Computed values

Task: estimate the PET-MAD-S 1.6 (machine-learned potential) result for Ta4NbMo2 [Cmmm].
Answer: polycrystalline transverse sound velocity 2.391 km/s and Debye temperature (elastic) 306.4 K